Computed values

CuGaSe2, doped with 10^20.7 cm⁻³ Zn, grown at 650 °C with anion share 1 and copper share 1 by VASP (PBEsol with hybrid band edges) => log10 of the holes per cm³ 17.54, acceptor level 0.0408 eV, log10 of the compensating charge per cm³ 20.28, supersaturation -0.188 eV